Computed values

Calculations on Ni₃Bi₂Sb₂ in No. 164 with r2SCAN meta-GGA yield a magnetization M of 0.0 μ_B/atom.
Calculations on 10-micron-thick 4H-BN at a doping level of 1e16/cm³ with DFT (PBEsol) yield an energy relative to the constituent binaries of 6.9 meV/atom.